DFT results

Task: estimate the r2SCAN result for CaCu9Cd2 (P4/mbm).
Answer: E_form -0.08 eV atom⁻¹

Q: What does r2SCAN give for orthorhombic Ni2Mg3Tb2 (Cmmm, #65)?
A: The E_form is -0.27 eV atom⁻¹.

Task: estimate the r2SCAN result for tetragonal ordered MgSn0.5Ge0.5P2 (I-4, #82).
Answer: E_form -0.40 eV atom⁻¹

Task: estimate the r2SCAN+rVV10 result for cubic Cr2Hf (Fd-3m, #227).
Answer: E_form 0.08 eV atom⁻¹